Calculations on La substituting for Zr in Al4Zr2C5 (space group R-3m) (1 in 8) with r2SCAN meta-GGA yield an a-axis length of 3.374 Å, a c-axis lattice parameter of 41.33 Å, an average bond length at the dopant site (6 nearest neighbors) of 2.514 Å and a per-atom volume change ΔV/V0 of 2.673 %.
With r2SCAN meta-GGA, we obtain for Si4C3Ge (space group No. 38) an a-axis length of 3.202 Å, a b-axis lattice constant of 6.669 Å and a c-axis lattice parameter of 9.442 Å.